Simulation summary

When orthorhombic Sr<sub>2</sub>Bi<sub>2</sub>O<sub>7</sub> [Imma] (start: HSE06) is calculated with G0W0 from HSE06 (with r2SCAN's spin-orbit coupling added), the spin-orbit-corrected minimum direct gap from HSE06-based G₀W₀ is 2.45 eV and the E<sub>g</sub>^dir − E<sub>g</sub> (HSE06+G0W0, with SOC) is 0.12 eV.